| Formula | Case | Method | Remark | Result |
|---|---|---|---|---|
| N adsorbed on Al-terminated Al₃Ta(110) | most favorable site, 1.4 N atoms nm⁻² | rev-vdW-DF2 | this method missed its lab check on pure metals | adsorption energy for NH₃(g) + * → N* + 3/2 H₂(g) (negative if exothermic) -0.03 eV |
| DMAC (AlMe2Cl) on bare MgO(100) | associative (non-dissociative) adsorption at 0.71 nm⁻² | RPBE-D3//r2SCAN+rVV10 | not checked against measurements | E_ads (vs. ½ [AlMe2Cl]2) -1.62 eV |
| AlMe2Cl adsorbed on chlorinated α-Al2O3(0001), with 5.1 terminal Cl and 5.1 bridging OH per nm² | coverage 0.73 per nm², intact | HSE06-D3//r2SCAN+rVV10 | not checked against measurements | E_ads (vs. ½ [AlMe2Cl]2) -0.20 eV |
| free-standing porous graphene (ten atoms of two edge-sharing hexagons removed, all 8 rim atoms singly H-terminated) with one HCl molecule on it | - | HSE06-D3(BJ) on r2SCAN+rVV10 geometries | r2SCAN+rVV10 missed its lab check on the few such cases measured | energy of physisorption (negative if energetically favourable) -0.231 eV |
| one HF molecule on free-standing monolayer h-BN with a ten-atom hole (two fused rings) whose 8 rim atoms each carry one H | the relaxed defect's two sides differ, and one is called the upper | RPBE-D3(0) on r2SCAN+rVV10 geometries | r2SCAN+rVV10 missed its lab check on the few such cases measured | adsorption energy (in its physisorption well on the upper side, negative if bound) -0.330 eV |
| O* on Ir(111) | most favorable site, 1.7 O atoms nm⁻² | RPBE on rescaled rev-vdW-DF2 geometries | the same calculation in rev-vdW-DF2 missed its lab check on pure metals | adsorption energy of O relative to H₂O(g) − H₂(g) (negative = exothermic) 0.81 eV |
| one N2 molecule on free-standing monolayer 1H-MoS2 with one Mo vacancy | - | rev-vdW-DF2 on r2SCAN+rVV10 geometries | r2SCAN+rVV10 missed its lab check on the few such cases measured | energy of physisorption (negative if energetically favourable) -0.093 eV |
| H adsorbed on Al-terminated Al₃Ti(110) | most favorable site, 1.4 H atoms nm⁻² | BEEF-vdW on rescaled rev-vdW-DF2 geometries | the same calculation in rev-vdW-DF2 missed its lab check on pure metals | energy change per hydrogen atom adsorbed from H₂ gas (negative if energy is released) 0.00 eV |
| AlCl₃ adsorbed on silicon (100)-(2×1) terminated with one Cl per dimer atom | associative (non-dissociative) adsorption at 0.85 nm⁻² | RPBE-D3//r2SCAN+rVV10 | not checked against measurements | adsorption energy using one-half the total energy of free Al₂Cl₆ as the zero 0.23 eV |
| B adsorbed on Si-terminated CoSi₂(111) | most favorable site, 2.0 B atoms nm⁻² | r2SCAN+rVV10 on rescaled rev-vdW-DF2 geometries | the same calculation in rev-vdW-DF2 missed its lab check on pure metals; the thin clean slab is slightly more stable with its upper planes slid | adsorption energy for BH₃(g) + * → B* + 3/2 H₂(g) (negative if exothermic) -0.22 eV |
| AlMe2Cl on H-terminated Ge(100)-(2×1) with one H per dimer atom | associative (non-dissociative) adsorption at 0.78 nm⁻² | rev-vdW-DF2//r2SCAN+rVV10 | not checked against measurements | E_ads (vs. ½ [AlMe2Cl]2) 0.04 eV |
| B* on Pt(111) | most favorable site, 2.1 B atoms nm⁻² | RPBE on rescaled rev-vdW-DF2 geometries | the same calculation in rev-vdW-DF2 missed its lab check on pure metals | adsorption energy for BH₃(g) + * → B* + 3/2 H₂(g) (negative if exothermic) -1.36 eV |